Computed values

Calculations on the etch step (*C)2Si(OH)2 + H2O(g) + H2O(g) → (*C)Si(OH)3 + *CH + H2O(g) (H2O breaking the Si-C back bond, with a second H2O as the proton's relay; once the site has reacted with 1 H2O) on 4H-SiC(0001) surface with each topmost Si atom terminated by one H atom (A_cell = 0.98 nm²) with rev-vdW-DF2//r2SCAN+rVV10 (remark: not checked against measurements; on the hexagonally stacked one of this polytype's two terraces) yield a pre-reaction coadsorption energy of the two molecules (negative values indicate binding) of -0.97 eV, an E_rxn (non-interacting products minus non-interacting reactants) of -0.41 eV, a reaction energy ΔEr (free reactants to adsorbed products, desorption excluded) of -0.88 eV and a desorption energy of the gas-phase product of 0.47 eV.

With PBE0-D3(BJ) on r2SCAN+rVV10 geometries, we obtain for the reaction Ge-Se + HCl → Ge-Cl + H-Se of one molecule with one Ge-Se bond in non-crystalline GeSe (for a representative 2.43 Å Ge–Se bond, attacked Ge coordinated by 2 Se and 1 Ge, leaving Se by 2 Ge, Ge–Se–Ge angle 104°) (remark: a learned potential made the glass; the attacked bond doesn't fully break) a calculated HOMO–LUMO gap of the transition-state cell at Γ of 1.94 eV and a calculated Γ-point band gap of the product supercell of 1.96 eV.

Calculations on a Cd-on-Ga substitution in monoclinic gallium(III) oxide (6-fold O-coordinated Ga site, mean distance 2.00 Å, total magnetic moment 1 μB for q = 0 and 0 μB for q = -1) with HISS (remark: such barriers missed their lab check, and real ones can be far lower) yield an electron capture barrier Eb (classical, CCD, initial charge state q = 0) of 1.13 eV and a ΔEb for e⁻ capture (Marcus), initial charge state 0 of 1.67 eV.

Calculations on the wet-etch step in which aqueous H2PO4⁻ breaks the Si-N bond of the SiCN cluster model Si(CH3)3-NHSiH3 (adduct-free direct pathway, 1 M etchant, 3 added explicit waters) with ωB97M-V/SMD//B3LYP-D4 (remark: this method missed its lab check; ωB97M-V's Si-N barriers are far below those from measured etch rates) yield an overall free-energy barrier ΔG‡ (25 °C, largest climb from the reactants or any earlier minimum) of 84.7 kJ/mol, a log₁₀(k_TST/s⁻¹) per bond (25 °C, [etchant] = 1 M) of -2.1 and a log_10 of the second-order transition-state theory rate constant per bond in M⁻¹ s⁻¹ (25 °C, dilute limit) of -2.1.

With ωB97M-V//r2SCAN+rVV10, we obtain for the reaction O-Ta(NtBu)(NEt2)2* + H2O → O-Ta(NtBu)(NEt2)(OH)* + HNEt2 (co-reactant's ligand exchange; following O-H* + Ta(NtBu)(NEt2)3 → O-Ta(NtBu)(NEt2)2* + HNEt2; the grafted Ta is bonded to one O and one OH of the surface) on hydroxylated hexagonal La2O3(0001) surface with 10.0 OH/nm² (in-plane supercell area 1.20 nm²) (remark: not checked against measurements) an energy of adsorption before reaction, with negative values for bound states of -0.75 eV, a reaction energy with both reactants and products at infinite separation of -0.35 eV, an overall reaction energy at the best site found, separated reactants to separated products of -0.52 eV, an E(adsorbed products) − E(separated reactants), before desorption of -0.93 eV and a product desorption energy of 0.57 eV.

With HSE06, we obtain for a pair made of a Sr-on-Hf substitution and an interstitial Cu atom in monoclinic hafnia (P21/c, monoclinic) (charge 0, spin 1/2, about C1 symmetry, nucleus: O with 1 Cu at 1.91 Å, 2 Hf at 2.04 to 2.14 Å and 1 Sr at 2.36 Å, 1.91 Å from the atom with the most spin) a ¹⁷O A_iso of -40.0 MHz, a ¹⁷O dipolar hyperfine coupling T (A∥ = a_iso + 2T) of -15.9 MHz, an eQV_zz/h at the ¹⁷O nucleus of -4.28 MHz, an asymmetry of the EFG tensor of 0.59, a spin density integrated over the atom's Voronoi cell of 0.088 electrons and a s-orbital spin population in the atom's PAW sphere of 0.005 electrons.

With HSE06 on r2SCAN geometries, we obtain for an O atom (bonded to 1 In and 3 Zn at 1.94 to 2.14 Å) in amorphous oxide of In and Zn in the atomic ratio 1:2 (quenched, defect-free, sample ID 5) (remark: such values missed their lab check; a learned potential made the glass) a ¹⁷O quadrupole coupling constant (C_Q) of -1.28 MHz.

With PBEsol ΔSCF on r2SCAN geometries, we obtain for Hf on Al's site next to Zn on Al's site in alpha-Al2O3 (R-3c) (charge 0, atom: Hf with 6 O at 2.02 to 2.05 Å, part of the defect) (remark: such values missed their lab check, which had only other elements; the frozen core may make Hf's shifts 10 to 20% too large) a Hf 4f BE shift referenced to the hafnium-on-aluminum defect with charge +1 of -0.73 eV.

Calculations on the formation of [Au(CH2N5)2]⁻ from [Au(CH2N5)(H2O)] and CH2N5⁻ in aqueous solution with release of H2O (ligand, in any protonation state: 5-aminotetrazolate) with DLPNO-CCSD(T)/CBS//B3LYP-D4 plus ωB97M-V/SMD solvation with no outer waters (remark: the same calculation in ωB97M-V/SMD missed its lab check; the method's mean absolute error on like measurements is 9.5 log units) yield a log K for binding at 25 °C of 13.1.

Calculations on Cl2(ads) on clean Cu(100) (coverage 0.99 per nm², reacted: split into 2 × Cl (on Cu), 1 Cl-Cl bond opened) with rev-vdW-DF2 yield a shortest bond length between an Cl atom of the adsorbate and an Cu atom of the surface of 2.48 Å.

With r2SCAN, we obtain for an O atom (bonded to 3 In at 2.12 to 2.16 Å) in amorphous In2O3 (a-In2O3) (quenched, defect-free, sample ID 7) (remark: such values missed their lab check; a learned potential made the glass) a ¹⁷O quadrupole coupling constant (C_Q) of 3.82 MHz and an asymmetry ηQ of the quadrupole coupling tensor of 0.58.

With LAK on r2SCAN geometries, we obtain for an O atom (bonded to 1 In and 3 Zn; 2.75 Å from the defect) at interstitial H (charge -1; as a hydroxyl; nearest metals Zn at 2.3 Å, Zn at 2.4 Å, Zn at 2.4 Å, In at 2.7 Å and Zn at 2.8 Å) in amorphous In-Zn oxide (In:Zn = 1:3) (remark: such values missed their lab check; a learned potential made the glass; it may ionize in a larger cell; metals trap two of the electrons, and in HSE06 such forms are almost never as stable as charge +1; includes a lasting rearrangement of the glass) a ¹⁷O quadrupole coupling constant (C_Q) of -2.37 MHz.

With r2SCAN+rVV10, we obtain for Re_6 cluster on monolayer MoSe2 (most stable cluster geometry obtained, surface reaction not included) (remark: this method missed its lab check; rests on an intact structure that is metastable against reacting with the surface) an Eb = [n E_adatom/slab − E_cluster/slab − (n − 1) E_slab]/n of 3.38 eV, an energy to remove one atom from the cluster as an isolated adatom of 5.46 eV, an energy to split into supported clusters of 4 and 2 atoms of 6.64 eV and an energy to split into supported clusters of 3 and 3 atoms of 6.98 eV.

With transition-state theory on r2SCAN+rVV10, we obtain for a single Pt adatom at a B step (with a triangular microfacet) of Mg(0001) (remark: this method missed its lab check on barriers; the adatom is metastable, as it's lower once it enters or rearranges the surface) a periphery-diffusion hopping rate per path along the foot of the step at 25 °C of 22000 s⁻¹, a periphery-diffusion hopping rate per path along the foot of the step at 100 °C of 870000 s⁻¹, a periphery-diffusion hopping rate per path along the foot of the step at 250 °C of 5.8e+07 s⁻¹ and a periphery-diffusion hopping rate per path along the foot of the step at 400 °C of 5.9e+08 s⁻¹.

Calculations on an interstitial F atom in orthorhombic ZrSi2 (zirconium disilicide) (Cmcm, orthorhombic) (p(F2) = 1 bar, compound formation neglected) with r2SCAN (remark: not checked against measurements; beyond the dilute limit, so only a formal value) yield a common logarithm of the equilibrium F-to-host atom ratio in solid solution at 100 °C of 7.6, a common logarithm of the equilibrium F-to-host atom ratio in solid solution at 400 °C of 2.2 and a common logarithm of the equilibrium F-to-host atom ratio in solid solution at 800 °C of -0.2.

With r2SCAN, we obtain for an In atom (bonded to 5 O at 2.04 to 2.33 Å) in amorphous oxide of In and Zn in the atomic ratio 2:1 (quenched, defect-free, sample ID 3) (remark: such values missed their lab check, which had only other elements; a learned potential made the glass) a ¹¹⁵In quadrupolar coupling constant C_Q of -240 MHz and an asymmetry ηQ of the quadrupole coupling tensor of 0.20.

Calculations on Al(CH3CH(CH2)CH3)2(CH2CHCH2)* → Al(CH3CH(CH2)CH3)2* + CH2CHCH2* on Al-terminated Ni2Al3(10-11) with optB88-vdW//rev-vdW-DF2 (remark: the same calculation in rev-vdW-DF2 missed its lab check) yield an Ea from the adsorbed reactant of 0.03 eV and an energy of the activated complex relative to the reactant in the gas phase of -2.50 eV.

Calculations on the reaction AlH(Me-amd)* → AlH* + Me-amd* on Al/Cu-terminated η2-CuAl(001) (axes b < c < a) (Me-amd: N,N'-dimethylacetamidinate) with r2SCAN+rVV10//rev-vdW-DF2 (remark: the same calculation in rev-vdW-DF2 missed its lab check) yield an Ea from the adsorbed reactant of 0.93 eV.

With HSE06-D3(BJ)//r2SCAN+rVV10, we obtain for the etch step *Ga + *NH2 + HBr(g) → *Ga-Br + NH3(g) (HBr turning NH2 into NH3; once the site has reacted with 2 HBr) on uncovered GaN (10-10) crystal face (A_cell = 0.99 nm²) a calculated Eg of the thin slab before reaction, surface states included of 2.95 eV, a HOMO level of the slab before the etch step (E_vac = 0) of -7.12 eV, a slab LUMO energy vs. vacuum before the reaction step of -4.17 eV, a calculated post-step slab gap (thin slab, incl. surface states, free of gaseous products) of 2.78 eV, an E_HOMO of the reacted slab (E_vac = 0, any gas product removed) of -7.03 eV and a vacuum-aligned lowest unoccupied level of the product slab, free of gaseous products of -4.25 eV.

Calculations on the etch step (*Ge)(*GeH)2GeH + H2(g) → (*GeH)2GeH2 + *GeH (H2 breaking the Ge-Ge back bond) on H-terminated Ge(110) (one H per surface Ge atom) (A_cell = 1.36 nm²) with HSE06-D3(BJ)//r2SCAN+rVV10 (remark: its k-points omit Γ, so the gap may be too wide) yield a calculated Eg of the thin slab before reaction, surface states included of 2.47 eV, a HOMO level of the slab before the etch step (E_vac = 0) of -5.14 eV, a slab LUMO energy vs. vacuum before the reaction step of -2.68 eV, a calculated E_gap (thin slab, incl. surface states, TS) of 1.79 eV and a calculated gap between the highest occupied and lowest unoccupied levels of the thin slab with adsorbed products, including surface states of 2.49 eV.

Calculations on an Al-on-Zn substitution in rhombohedral ZnInGaO4 (indium gallium zinc oxide) (R3m, rhombohedral) (ordered host, 1×10²⁰ defects per cm³ in charge state +1, excluding free-carrier scattering) with r2SCAN + T-matrix and Boltzmann transport (remark: this method missed its lab check on dopants that give free carriers; the defect's scattering is probably a little low; the real, disordered material conducts heat much less well) yield an average defect scattering rate of 0.5 THz phonons from the force-constant difference alone of 0.010 ns⁻¹, an average defect scattering rate of 1 THz phonons from the force-constant difference alone of 0.17 ns⁻¹ and an average defect scattering rate of 1.5 THz phonons from the force-constant difference alone of 1.3 ns⁻¹.

Calculations on the pre-reaction complex for the gas-phase abstraction reaction ScBr3 + CH3 → ScBr2 + CH3Br (2S+1 = 2) with ωB97M-V//ωB97X-D3(BJ) (remark: not checked against measurements) yield an enthalpy relative to the separated reactants at 298 K of -53.8 kJ/mol.

With ωB97M-V//r2SCAN+rVV10, we obtain for the reaction Y* + 3 F* + 2 CH3OH(g) → Y vacancy + YF(OCH3)2(g) + 2 HF(g) at a top Y atom (originally bonded to 8 F) on YF3(010) slab (1.66 nm² slab cell) (remark: r2SCAN+rVV10 missed its lab check on which materials etch) an overall reaction energy per removed atom of 7.78 eV.

With r2SCAN, we obtain for a free-standing 2.96 nm thick (101) film of Al3Hf (I4/mmm) (D022 structure, 33 atomic layers, both faces Al-terminated and cut 0.90 Å above the next Al layer, 300 K, current along [010]) (remark: not checked against measurements; partly reconstructed from the ideal cut) a ballistic electrical conductance per unit width with a rigid -0.2 eV shift of the Fermi level of 18.5 G₀/nm, a ballistic electrical conductance per unit width with a rigid -0.1 eV shift of the Fermi level of 17.4 G₀/nm, a ballistic electrical conductance per unit width with a rigid +0.1 eV shift of the Fermi level of 14.9 G₀/nm and a ballistic electrical conductance per unit width with a rigid +0.2 eV shift of the Fermi level of 14.1 G₀/nm.

With optB88-vdW on rev-vdW-DF2 geometries, we obtain for an ordered monolayer of the thiol C12H26S (R-SH → RS* + ½ H2, R = dodecyl) on bare Pd(111) surface (4.36 molecules/nm², 2 per cell) (remark: this kind of calculation missed its lab check; r2SCAN+rVV10's magnetism here may be an artefact; such changes were mostly too negative; noisy by about 0.05 eV) a ΔΦ of -1.66 eV.

Calculations on a C atom (bonded to 3 F and C; one of 2 alike) of intact adsorbed hexafluoroacetylacetone (enol) on fluorinated wurtzite ZnO(10-10), with 11.9 F per nm² (coverage 0.75 per nm²) with HSE06 ΔSCF on r2SCAN+rVV10 geometries (remark: its lab check passed, but had no case like this; the surface is metastable, as it has a lower form; at best metastable, as a reacted form is lower; a bond of the surface opens) yield a C 1s core ionization energy (relative to the vacuum level of the surface with no adsorbate, calibrated using one experimental peak) of 299.40 eV.

Calculations on the band of the Si-Si stretch of SiH2 bonded to two Si (mixed with the Si-Si stretch of SiH3 bonded to Si; one mode per cell) at the reacting site after the step Si2H6(g) → Si2H5* + H* (at the two atoms of one dimer (bare Si and bare Si)) on Si (001) (2×1 phase, H-capped elsewhere) (2.4 nm² per periodic cell) with rev-vdW-DF2 (remark: the product may have lower forms) yield an average interatomic distance in the bonds that stretch of 2.361 Å.

With HSE06 on r2SCAN geometries, we obtain for an O atom (bonded to 2 Ga and 1 Zn at 1.81 to 1.98 Å) in amorphous oxide of Ga and Zn in the atomic ratio 5:1 (quenched, defect-free, sample ID 5) (remark: such values missed their lab check; a learned potential made the glass) a ¹⁷O quadrupole coupling constant (C_Q) of 6.26 MHz.

Calculations on the gas-phase abstraction SiH(N(CH3)2)3 + CH3 → SiH(N(CH2)(CH3))(N(CH3)2)2 + CH4 with transition-state theory with Eckart tunneling on ωB97M-V//ωB97X-D3(BJ) yield a decadic logarithm of the reaction rate constant in cm³ per molecule per second at 100 °C in the high-pressure limit of -17.6, a decadic logarithm of the reaction rate constant in cm³ per molecule per second at 200 °C in the high-pressure limit of -16.7, a decadic logarithm of the reaction rate constant in cm³ per molecule per second at 300 °C in the high-pressure limit of -16.1 and a decadic logarithm of the reaction rate constant in cm³ per molecule per second at 400 °C in the high-pressure limit of -15.6.

Calculations on manganese atom replacing platinum in a free-standing 1T-PtSe2 monolayer with r2SCAN+rVV10 (remark: a lower bound, as the guest's own compounds aren't counted; not checked against measurements) yield an uncharged-defect formation energy (Pt-rich, μ_Mn from bulk α-Mn) of -0.69 eV and an uncharged-defect formation energy (Se-rich, μ_Mn from bulk α-Mn) of -1.75 eV.

Calculations on TiO2 in the rutile structure with Sc on 2 of the Ti sites and 1 O site left vacant in 8 formula units (fully strained (110) epilayer on SnO2, lowest-energy configuration sampled, SG Cm) with r2SCAN+rVV10 (remark: not checked against measurements; for one orientation of the dopants; the film keeps a shear from its dopants' order) yield an in-plane strain imposed via the basal lattice parameter (positive = tensile) of 2.37 % and an in-plane epitaxial strain applied through c (positive for tension) of 4.79 %.

Calculations on L1₂ Al3Sc Σ3 (112)[1-10] symmetric tilt grain boundary with Mn replacing Al (0.61 solute atoms/nm²) with r2SCAN yield a nearest-neighbor Mn-Al distance (shortest) of 2.77 Å, a nearest-neighbor Mn-Sc distance (shortest) of 2.90 Å, a Q_Bader of solute Mn of -0.06 e, an additional expansion perpendicular to the boundary plane vs. the clean boundary of -0.01 Å and a magnetic moment of the Mn solute of 3.84 Bohr magnetons.